r2SCAN run on fluorinated anatase TiO2(001), with 4.7 terminal F per nm², recoil ejection of O from the surface, 1.28 nm² slab at 0 K, O launched along the outward normal from 0.91 Å below the top atom, 2 bonds to substrate Ti finished: mean d_O-Ti to the surface prior to the kick = 1.81 Å, Bader charge on the kicked O atom before the kick = -1.04 e, avg. Bader charge (bonded Ti neighbors, pre-kick) = 2.25 e